DFT results

Crystal  Space group  Case  Theory  Result
MnMoSc₂(110)  #99  4.3 Å thin film  HISS  DOS near E_F (about ±0.2 eV) 0.931 states/eV per atom
Ag₃Pt₂  #84  -  optB88-vdW  DOS near E_F (about ±0.2 eV) 0.491 states/eV per atom
MoZr₂Si₆(001)  #21  13.4 Å thin film  HISS+SOC  DOS near E_F (about ±0.2 eV) 0.262 states/eV per atom
CrB-type YGe(110)  #63  3.9 Å thin film  HSE12s+SOC  DOS near E_F (about ±0.2 eV) 0.904 states/eV per atom
GaCr₂C(112̄0)  #160  7.1 Å thin film  GGA-PBEsol  DOS near E_F (about ±0.2 eV) 0.790 states/eV per atom; spin polarization ratio near the Fermi energy 21.98 %
Cu₂PdY₃(110)  #123  7.3 Å thin film  r²SCAN  DOS near E_F (about ±0.2 eV) 0.785 states/eV per atom
Pt₂ScSi(010)  #63  4.9 Å thin film  r²SCAN  DOS near E_F (about ±0.2 eV) 0.505 states/eV per atom
ZnHf₅(010)  #65  19.4 Å thin film  GGA-PBEsol  DOS near E_F (about ±0.2 eV) 1.245 states/eV per atom